When a Ga atom (bonded to 5 O at 1.87 to 2.04 Å) in amorphous InGaO_x (In/Ga = 1/2) (non-defective cell, melt-quench realization 2) is calculated with r²SCAN with semicore states (remark: such values missed their lab check; a learned potential made the glass), the NQCC C_Q for Ga-71 is -14.7 MHz. We ran LAK on r²SCAN geometries on a Ga atom (bonded to 4 O; 1.62 Å from the defect) at an O vacancy holding one H (charge -1; as H on metal; the missing O was bonded to 3 Ga; nearest metals Ga at 1.6 Å, In at 1.8 Å, Ga at 2.1 Å, Ga at 3.1 Å and Ga at 3.4 Å) in amorphous In-Ga oxide (In:Ga = 1:5) (remark: such values missed their lab check; a learned potential made the glass; metals trap two of the electrons, and in HSE06 such forms are almost never as stable as charge +1) and found that its NQCC C_Q for Ga-71 is -21.5 MHz. We ran r2SCAN on a Ga atom (bonded to 5 O at 1.86 to 1.98 Å) in amorphous InGaZnO4 (cooled at 270 K/ps) (defect-free, quenched sample 5) (remark: such values missed their lab check; a learned potential made the glass) and found that its NQCC C_Q for Ga-71 is -11.0 MHz and its asymmetry parameter of the nuclear quadrupole interaction is 0.69. When a Ga atom (bonded to 4 O at 1.82 to 1.91 Å) (the higher in coupling of 2 such) in amorphous InGaZnO_x (In/Ga/Zn molar ratio 2/2/1) (non-defective cell, melt-quench realization 6) is calculated with r²SCAN with semicore states (remark: such values missed their lab check; a learned potential made the glass), the NQCC C_Q for Ga-71 is 27.0 MHz. We ran HSE06 on r²SCAN geometries on a Ga atom (bonded to 4 O at 1.81 to 1.87 Å) (the higher in coupling of 2 such) in amorphous InGaZnO_x (In/Ga/Zn molar ratio 1/3/2) (non-defective cell, melt-quench realization 4) (remark: such values missed their lab check; a learned potential made the glass) and found that its NQCC C_Q for Ga-71 is 20.1 MHz. When a Ga atom (bonded to 5 O; 3.24 Å from the defect) at interstitial H (charge -1; as H on metal; nearest metals In at 1.7 Å, Ga at 2.3 Å, In at 3.0 Å, Ga at 3.2 Å and Ga at 3.2 Å) in amorphous InGaO_x (In/Ga = 3/1) is calculated with r2SCAN (remark: such values missed their lab check; a learned potential made the glass; the structure isn't a minimum in HSE06; usually not the lowest form at this charge; includes a lasting rearrangement of the glass; the sign means little, as η is near 1), the NQCC C_Q for Ga-71 is 14.6 MHz and the asymmetry parameter of the nuclear quadrupole interaction is 0.97. When a Ga atom (bonded to 4 O; 3.38 Å from the defect) at an O vacancy holding one H (charge -1; as H on metal; the missing O was bonded to 2 Ga and 1 Zn; nearest metals Ga at 1.8 Å, Zn at 1.9 Å, Ga at 2.7 Å, Ga at 3.1 Å and Ga at 3.4 Å) in amorphous InGaZnO_x (In/Ga/Zn molar ratio 1/1/4) is calculated with r2SCAN (remark: such values missed their lab check; a learned potential made the glass; it may ionize in a larger cell; metals trap two of the electrons, and in HSE06 such forms are almost never as stable as charge +1), the NQCC C_Q for Ga-71 is 31.0 MHz and the asymmetry parameter of the nuclear quadrupole interaction is 0.30. We ran r2SCAN on a Ga atom (bonded to 4 O; 3.83 Å from the defect) at an O vacancy holding one H (charge +1; as H on metal; the missing O was bonded to 2 In and 2 Zn; nearest metals Zn at 2.0 Å, In at 2.2 Å, In at 2.2 Å, Zn at 2.5 Å and Zn at 3.5 Å) in amorphous InGaZnO_x (In/Ga/Zn molar ratio 2/1/1) (remark: such values missed their lab check; a learned potential made the glass) and found that its NQCC C_Q for Ga-71 is -19.7 MHz and its asymmetry parameter of the nuclear quadrupole interaction is 0.87.